{"formula": "W-decorated (21-31) twin boundary in hcp Ru", "case": "substitutional at a Ru site 2.4 Å from the GB plane, one solute per 0.93 nm²", "xc": "DFT-r2SCAN", "remark": "this method missed its lab check", "energy of the segregated solute minus that of the solute on a substitutional site in bulk Ru [eV]": -0.14}